DFT results

## CGe14Si [P3m1]
PET-OMat-S (machine-learned potential) results
atomic volume: 22 Å³/atom

## Co2PtNi3 [P3m1], -3.6% (0001) biaxial strain
AM05 results
DOS within ~0.2 eV of EF: 1.150 states/eV per atom
spin polarisation in the vicinity of the Fermi level: -69.14 %
highest spin magnetic moment among all atomic sites: 1.697 μ_B

## Ti2AlC MAX phase
r²SCAN results
atomic volume: 14 Å³/atom

## Co2NiAl [P4/mmm]
HSE06 results
remark: without LO-TO splitting
highest optical phonon frequency at Γ: 336 cm^-1

## Cu2TeSe6 [P-31m], lattice fixed to that of Pd2TeSe6
PBEsol results
arithmetic mean of the Voigt and Reuss shear moduli: 21.20 GPa
VRH Young's modulus: 57.34 GPa
C11: 95.74 GPa
C12: 45.13 GPa
C13: 52.90 GPa
C33: 89.58 GPa

## stannous oxalate [C2/c], -1.5% biaxial (001) strain at constant perpendicular cell length
vdW-DF-cx results
remark: doubtful
directional harmonic mean hole mass ⟨1/mh*⟩⁻¹: 1.382 m₀

## Cr3Fe5 [Cmmm], -2% (001) biaxial strain
PBEsol results
remark: doubtful
atomic volume: 10 Å³/atom

## Si5GeSn4 [R3m], -0.5% (10-10) biaxial strain
PBEsol results
DOS within ~0.2 eV of EF: 0.028 states/eV per atom
E(ε) − E(0): 0.583 meV atom⁻¹
⟨σ∥⟩ (tension positive): -0.674 GPa

## Ti6MoFe [I4/mmm], uniaxial strain ∥ [001]: +1.5%
PET-OMat-S (machine-learned potential) results
atomic volume: 16 Å³/atom

## SrGa4Ge3 [P4/mmm]
M06-SX results
DOS within ~0.2 eV of EF: 0.310 states/eV per atom

## Mn3B4 [Immm], -2.4% biaxial strain in the (100) plane, other dimensions held
PBEsol results
DOS within ~0.2 eV of EF: 0.609 states/eV per atom
spin polarisation in the vicinity of the Fermi level: 8.23 %
highest spin magnetic moment among all atomic sites: 1.421 μ_B
⟨σ∥⟩ (tension positive): -18.21 GPa
measured: unstrained Mn3B4 (Immm): ordered moment 0.44 μB (powder, for Mn, Mn at 4(g) site, neutron diffraction)

## HfTiZr4Ga4 [P4/m]
rVV10 results
remark: doubtful: it includes the strain energy of another functional's geometry
heat of formation: -0.5 eV atom⁻¹